Within OFR2, Pb4S7O (space group R3) (remark: doubtful: it includes the strain energy of another functional's geometry) is found to have a formation energy referenced to the Pa-3 phases of PbO2 and PbS2 of 98.50 meV/atom.
Within WC, PbSO (space group P213) (remark: doubtful: it includes the strain energy of another functional's geometry) is found to have a formation energy referenced to the Pa-3 phases of PbO2 and PbS2 of 243.3 meV/atom.